DFT results

Q: What does a dielectric-dependent hybrid with spin–orbit coupling give for LaAl0.75In0.25O3/CaZr0.25Sn0.75O3 on YGa0.5Lu0.5O3(001)?
A: The barrier height for holes going from the first layer to the second layer is 0.776 eV, the computed band gap Eg of the first layer is 6.316 eV and the computed band gap Eg of the second layer is 5.873 eV.

Task: estimate the a dielectric-dependent hybrid with spin–orbit coupling result for a PbHf0.25Ti0.75O3/LaAl0.25Sc0.75O3 heterostructure (substrate: LaAl0.25Sc0.75O3(001)).
Answer: barrier height for holes going from the first layer to the second layer 0.929 eV, computed band gap Eg of the first layer 2.501 eV and computed band gap Eg of the second layer 6.285 eV

Q: What does a dielectric-dependent hybrid with spin–orbit coupling give for a BaSnO3/SrHfO3 heterostructure (substrate: LaInO3(001))?
A: The barrier height for holes going from the first layer to the second layer is -0.033 eV, the computed band gap Eg of the first layer is 3.041 eV and the computed band gap Eg of the second layer is 6.386 eV.

Q: What does a dielectric-dependent hybrid with spin–orbit coupling give for a β-(Al0.25Ga0.75)2O3/β-Al0.75In0.25GaO3 heterostructure (substrate: β-Al0.75Ga1.25O3(010)) (remark: this method failed a lab check: barrier for holes)?
A: The barrier height for holes going from the first layer to the second layer is 0.004 eV.

Task: estimate the a dielectric-dependent hybrid with spin–orbit coupling result for Sr0.5Ca0.5Zr0.75Ti0.25O3/Ba0.5Sr0.5TiO3 on Sr0.5Ca0.5Zr0.75Ti0.25O3(001).
Answer: barrier height for holes going from the first layer to the second layer -0.684 eV, computed band gap Eg of the first layer 4.876 eV and computed band gap Eg of the second layer 3.195 eV

Q: What does HSE06 with spin–orbit coupling give for a ZnSeTe (Te fraction 0.9375)/GaSb heterostructure (substrate: GaSb(110))?
A: The barrier height for holes going from the first layer to the second layer is -0.798 eV, the computed band gap Eg of the first layer is 1.829 eV and the computed band gap Eg of the second layer is 0.593 eV.

Q: What does HSE06 with spin–orbit coupling give for a ZnO/MgZnO (Mg fraction 0.125) heterostructure (substrate: Al0.1875Ga0.8125N(10−10)) (remark: this method failed a lab check: barrier for holes)?
A: The barrier height for holes going from the first layer to the second layer is 0.117 eV.

Q: What does HSE06 with spin–orbit coupling give for Al0.375Ga0.625N/In0.0625Ga0.9375N on GaN(0001) (remark: this method failed a lab check: barrier for holes)?
A: The barrier height for holes going from the first layer to the second layer is -0.314 eV.

Q: What does HSE06 with spin–orbit coupling give for a SiGe (Ge fraction 0.96875)/Zn0.3125Cd0.625Mg0.0625S heterostructure (substrate: GaAs(110))?
A: The barrier height for holes going from the first layer to the second layer is 2.066 eV, the computed band gap Eg of the first layer is 0.720 eV and the computed band gap Eg of the second layer is 2.485 eV.

Q: What does a dielectric-dependent hybrid with spin–orbit coupling give for a KTa0.5Sb0.5O3/Y0.5Bi0.5ScO3 heterostructure (substrate: NdScO3(001))?
A: The barrier height for holes going from the first layer to the second layer is -1.113 eV, the computed band gap Eg of the first layer is 4.753 eV and the computed band gap Eg of the second layer is 4.202 eV.

Q: What does a dielectric-dependent hybrid with spin–orbit coupling give for a BiGaO3/Ba0.5Sr0.5TiO3 heterostructure (substrate: SrTiO3(001))?
A: The barrier height for holes going from the first layer to the second layer is 0.528 eV, the computed band gap Eg of the first layer is 3.188 eV and the computed band gap Eg of the second layer is 3.300 eV.

Task: estimate the HSE06 with spin–orbit coupling result for Al0.8125Ga0.1875N/In0.125Al0.5625Ga0.3125N on GaN(0001) (remark: this method failed a lab check: barrier for holes).
Answer: barrier height for holes going from the first layer to the second layer -0.124 eV

Task: estimate the a dielectric-dependent hybrid with spin–orbit coupling result for a KTaO3/YIn0.75Lu0.25O3 heterostructure (substrate: Ba0.5Pb0.5TiO3(001)).
Answer: barrier height for holes going from the first layer to the second layer -0.280 eV, computed band gap Eg of the first layer 3.795 eV and computed band gap Eg of the second layer 5.202 eV

Q: What does a dielectric-dependent hybrid with spin–orbit coupling give for a KNbO3/BaTiO3 heterostructure (substrate: KTaO3(001))?
A: The barrier height for holes going from the first layer to the second layer is -0.056 eV, the computed band gap Eg of the first layer is 2.902 eV and the computed band gap Eg of the second layer is 3.197 eV.

Q: What does a dielectric-dependent hybrid with spin–orbit coupling give for BaHf0.25Ge0.75O3/SrZr0.25Ge0.75O3 on BaHf0.25Ge0.75O3(001)?
A: The barrier height for holes going from the first layer to the second layer is 0.055 eV, the computed band gap Eg of the first layer is 3.598 eV and the computed band gap Eg of the second layer is 4.473 eV.

Task: estimate the a dielectric-dependent hybrid with spin–orbit coupling result for a SrZrO3/PbZr0.25Hf0.75O3 heterostructure (substrate: PbZr0.25Hf0.75O3(001)).
Answer: barrier height for holes going from the first layer to the second layer -1.272 eV, computed band gap Eg of the first layer 5.923 eV and computed band gap Eg of the second layer 3.499 eV

Q: What does HSE06 with spin–orbit coupling give for an AlGaN (Al fraction 0.125)/In0.1875Al0.1875Ga0.625N heterostructure (substrate: ZnO(0001)) (remark: this method failed a lab check: barrier for holes)?
A: The barrier height for holes going from the first layer to the second layer is -0.049 eV.

Q: What does a dielectric-dependent hybrid with spin–orbit coupling give for a β-AlGaO3/β-(Al0.125Ga0.875)2O3 heterostructure (substrate: β-(Al0.125Ga0.875)2O3(010)) (remark: this method failed a lab check: barrier for holes)?
A: The barrier height for holes going from the first layer to the second layer is -0.044 eV.

Q: What does a dielectric-dependent hybrid with spin–orbit coupling give for a Sr0.5Pb0.5Hf0.25Ge0.75O3/YAl0.75In0.25O3 heterostructure (substrate: Sr0.5Pb0.5Hf0.25Ge0.75O3(001))?
A: The barrier height for holes going from the first layer to the second layer is 0.868 eV, the computed band gap Eg of the first layer is 3.590 eV and the computed band gap Eg of the second layer is 6.940 eV.

Task: estimate the a dielectric-dependent hybrid with spin–orbit coupling result for a β-(Al0.25Ga0.75)2O3/β-(Al0.75Ga0.25)2O3 heterostructure (substrate: β-Al1.25Ga0.75O3(001)) (remark: this method failed a lab check: barrier for holes).
Answer: barrier height for holes going from the first layer to the second layer 0.253 eV

Task: estimate the a dielectric-dependent hybrid with spin–orbit coupling result for β-Al0.5Ga1.5O3/β-AlIn0.25Ga0.75O3 on β-AlIn0.25Ga0.75O3(−201) (remark: this method failed a lab check: barrier for holes).
Answer: barrier height for holes going from the first layer to the second layer 0.008 eV

Task: estimate the a dielectric-dependent hybrid with spin–orbit coupling result for a BaSn0.75Ge0.25O3/Ba0.5Sr0.5Zr0.25Hf0.75O3 heterostructure (substrate: Ba0.5Sr0.5Zr0.25Hf0.75O3(001)).
Answer: barrier height for holes going from the first layer to the second layer 0.212 eV, computed band gap Eg of the first layer 2.222 eV and computed band gap Eg of the second layer 5.857 eV

Task: estimate the HSE06 with spin–orbit coupling result for an In0.4375Al0.375Ga0.1875P/InAlAs (In fraction 0.25) heterostructure (substrate: GaAs(001)).
Answer: barrier height for holes going from the first layer to the second layer -0.394 eV and computed band gap Eg of the second layer 1.791 eV

Task: estimate the HSE06 with spin–orbit coupling result for Al0.1875Ga0.8125N/Al0.375Ga0.625N on AlN(0001) (remark: this method failed a lab check: barrier for holes).
Answer: barrier height for holes going from the first layer to the second layer 0.153 eV

Task: estimate the a dielectric-dependent hybrid with spin–orbit coupling result for a KTaO3/KNbO3 heterostructure (substrate: KNbO3(001)).
Answer: barrier height for holes going from the first layer to the second layer -0.205 eV, computed band gap Eg of the first layer 3.755 eV and computed band gap Eg of the second layer 2.889 eV

Task: estimate the a dielectric-dependent hybrid with spin–orbit coupling result for β-Al1.25In0.25Ga0.5O3/β-Al0.5Ga1.5O3 on β-Ga2O3(001) (remark: this method failed a lab check: barrier for holes).
Answer: barrier height for holes going from the first layer to the second layer -0.248 eV

Q: What does a dielectric-dependent hybrid with spin–orbit coupling give for a β-Ga2O3/β-AlIn0.25Ga0.75O3 heterostructure (substrate: β-Ga2O3(010)) (remark: this method failed a lab check: barrier for holes)?
A: The barrier height for holes going from the first layer to the second layer is 0.069 eV.

Q: What does a dielectric-dependent hybrid with spin–orbit coupling give for a PbHf0.5Ti0.5O3/BaZr0.5Ti0.5O3 heterostructure (substrate: BaZr0.5Ti0.5O3(001))?
A: The barrier height for holes going from the first layer to the second layer is 0.949 eV, the computed band gap Eg of the first layer is 3.175 eV and the computed band gap Eg of the second layer is 4.082 eV.

Q: What does HSE06 with spin–orbit coupling give for a CdSeTe (Te fraction 0.9375)/InAsSb (Sb fraction 0.875) heterostructure (substrate: InAs0.125Sb0.875(110)) (remark: a layer has next to no gap)?
A: The barrier height for holes going from the first layer to the second layer is -0.672 eV, the computed band gap Eg of the first layer is 1.213 eV and the computed band gap Eg of the second layer is -0.019 eV.

Task: estimate the a dielectric-dependent hybrid with spin–orbit coupling result for a β-Ga2O3/β-(Al0.125Ga0.875)2O3 heterostructure (substrate: β-Al0.5Ga1.5O3(−201)) (remark: this method failed a lab check: barrier for holes).
Answer: barrier height for holes going from the first layer to the second layer 0.019 eV

Q: What does a dielectric-dependent hybrid with spin–orbit coupling give for a β-AlGaO3/β-(Al0.125Ga0.875)2O3 heterostructure (substrate: β-Ga2O3(001)) (remark: this method failed a lab check: barrier for holes)?
A: The barrier height for holes going from the first layer to the second layer is -0.093 eV.

Task: estimate the HSE06 with spin–orbit coupling result for an AlGaN (Al fraction 0.625)/AlGaN (Al fraction 0.4375) heterostructure (substrate: GaN(0001)) (remark: this method failed a lab check: barrier for holes).
Answer: barrier height for holes going from the first layer to the second layer -0.055 eV